Calculated properties

Q: What does PBE0-D3(BJ) give for the gas-phase reaction Ge2H6 → GeH3 + GeH3?
A: The Ge-Ge distance to the leaving ligand in the reactant is 2.407 Å, the sum of Wiberg-Mayer bond orders to the leaving ligand is 1.00, the compliance-based force constant of the bond that breaks is 157 N/m, the net charge on the dissociating ligand in the undissociated reactant from Bader analysis is 0.00 e and the vertical bond dissociation energy, electronic energy only is 299 kJ mol⁻¹.